First-principles data

Calculations on Fe_{Si} in 3C-SiC (charge +1, 1 unpaired electron, no free-carrier scattering, 1e20 defects/cm³) with r²SCAN + T-matrix and Boltzmann transport (remark: this method missed its lab check on dopants that give free carriers; the defect's scattering is probably a little low; leaves out scattering by the defect's spin or reorientation; may not be converged in the phonon mesh) yield a lattice thermal conductivity κ_L at room temperature for a boundary mean free path of 20 nm of 29.9 W m⁻¹ K⁻¹, a lattice thermal conductivity κ_L at room temperature for a boundary mean free path of 100 nm of 66.3 W m⁻¹ K⁻¹ and a lattice thermal conductivity κ_L at room temperature for a boundary mean free path of 1000 nm of 124 W m⁻¹ K⁻¹.